[ωB97M-V//r2SCAN+rVV10] α-quartz SiO₂(0001) with 9.7 geminal OH groups per nm², etch step (*O)2Si(OH)2 + HF(g) + HF(g) → (*O)SiF(OH)2 + *OH + HF(g) (HF breaking the Si-O back bond, with a second HF as the proton's relay), A = 1.44 nm² per surface cell (remark: r2SCAN+rVV10 missed its lab check on barriers; a higher saddle may lie on the way; a lower path may exist; the saddle covers only a later part of the step; the saddle covers only part of the step): E_a,rev (from the adsorbed products) = 0.69 eV
[r2SCAN meta-GGA] Si(001)/SiO₂ interface, Si dangling bond (backed by three Si, a model of the Pb1 centre) near the interface, 0.6 Å into the Si from interface 2, total charge +1, reaction: Si-H → bare Si + H in a nearby bond (remark: one path at one site in one model; the same calculation in HSE06 missed its lab check): back-reaction barrier, E_b,rev = 0.64 eV